Computed values

InGaZnO₄ in a low-density amorphous state at 5.53 g/cm³, In atom (bonded to 5 O at 2.06 to 2.19 Å), non-defective cell, melt-quench realization 8 / r2SCAN with semicore states (remark: such values missed their lab check, which had only other elements; a learned potential made the glass) / quadrupole coupling C_Q of ¹¹⁵In: 229 MHz